Calculated properties

crystal	system	functional	remark	result
amorphous InGaZnO_x (In/Ga/Zn molar ratio 1/1/2)	defectless	r2SCAN with semicore states	such values missed their lab check, which had only other elements; a learned potential made the glass	¹¹⁵In C_Q magnitude averaged over sites and over 6 quenched models 228 MHz; mean absolute ¹¹⁵In quadrupolar coupling constant C_Q (minimum of 6 quenched samples) 218 MHz; mean ¹¹⁵In NQCC magnitude (C_Q, highest of 6 quenched configurations) 244 MHz; scatter (1σ) of the mean size of the quadrupole coupling C_Q of ¹¹⁵In (over 6 quenched samples) 12 MHz
amorphous InGaZnO4	24 In atoms, defect-free, quenched sample 1	LAK on r2SCAN geometries	such values missed their lab check, which had only other elements; a learned potential made the glass	mean absolute ¹¹⁵In quadrupolar coupling constant C_Q over all sites 212 MHz; site-averaged magnitude of the ¹¹⁵In NMR quadrupolar coupling C_Q (16 sites with 5 O in the first coordination shell) 234 MHz; site-averaged magnitude of the ¹¹⁵In NMR quadrupolar coupling C_Q (8 sites with 6 O in the first coordination shell) 169 MHz
amorphous InGaZnO_x (In/Ga/Zn molar ratio 5/1/3)	40 In atoms, melt-quench model no. 3, without defects	LAK on r2SCAN geometries	such values missed their lab check, which had only other elements; a learned potential made the glass	mean absolute ¹¹⁵In quadrupolar coupling constant C_Q over all sites 197 MHz; site-averaged magnitude of the ¹¹⁵In NMR quadrupolar coupling C_Q (21 sites with 5 O in the first coordination shell) 199 MHz; site-averaged magnitude of the ¹¹⁵In NMR quadrupolar coupling C_Q (18 sites with 6 O in the first coordination shell) 190 MHz
amorphous InGaZnO_x (In/Ga/Zn molar ratio 4/2/3)	32 In atoms, melt-quench model no. 1, without defects	HSE06 on r2SCAN geometries	such values missed their lab check, which had only other elements; a learned potential made the glass	mean absolute ¹¹⁵In quadrupolar coupling constant C_Q over all sites 205 MHz; site-averaged magnitude of the ¹¹⁵In NMR quadrupolar coupling C_Q (14 sites with 5 O in the first coordination shell) 207 MHz; site-averaged magnitude of the ¹¹⁵In NMR quadrupolar coupling C_Q (17 sites with 6 O in the first coordination shell) 192 MHz
amorphous InGaZnO_x (In/Ga/Zn molar ratio 4/1/1)	defectless	r2SCAN with semicore states	such values missed their lab check, which had only other elements; a learned potential made the glass	¹¹⁵In C_Q magnitude averaged over sites and over 4 quenched models 215 MHz; mean absolute ¹¹⁵In quadrupolar coupling constant C_Q (minimum of 4 quenched samples) 211 MHz; mean ¹¹⁵In NQCC magnitude (C_Q, highest of 4 quenched configurations) 225 MHz; scatter (1σ) of the mean size of the quadrupole coupling C_Q of ¹¹⁵In (over 4 quenched samples) 6 MHz